{"compound": "hexagonal PaCoGe", "space_group": "P6_3mc", "system": "(11-20) facet, spin polarization neglected", "method": "DFT (r2SCAN)", "surface energy [J/m2]": 1.73}
{"compound": "orthorhombic La3GaO6", "space_group": "Cmc2_1", "system": "(110) facet", "method": "DFT (r2SCAN)", "surface energy [J/m2]": 0.87}
{"compound": "hexagonal Ga2S", "space_group": "P6_3/mmc", "system": "(10-11) facet", "method": "r2SCAN+rVV10", "surface energy [J/m2]": 0.39}
{"compound": "HgCd3In2As2S4", "space_group": "Pmn21", "system": "(010) surface", "method": "DFT (r2SCAN)", "surface energy [J/m2]": 0.34}